Simulation summary

## Nb(PF6)F4 [P-1, no. 2]
r²SCAN with spin–orbit coupling results
r²SCAN bandgap including SOC: 5.18 eV

## La5O4F7 [C2]
r²SCAN with spin–orbit coupling results
r²SCAN bandgap including SOC: 5.10 eV